* gaseous MoH3⁺, quintet, rearranged, cation of: molybdenum trihydride: ωB97X-D3(BJ) shortest Mo–H distance 1.665 Å
* gaseous MoH2Cl2⁺, quartet, rearranged, cation of: dichlorodihydridomolybdenum: ωB97X-D3(BJ) (remark: a ground state's spin is unsure) shortest Mo–H distance 1.989 Å, shortest Mo–Cl distance 2.182 Å